Simulation summary

Task: estimate the r²SCAN+rVV10 result for PH3 on a distorted clean cubic TaN(100) surface (undissociated, 0.65 molecules/nm²) (remark: the thin slab distorts; the surface is metastable, as it has a lower form).
Answer: shortest adsorbate–surface P–Ta distance 2.58 Å and largest P-H bond length change upon adsorption -0.006 Å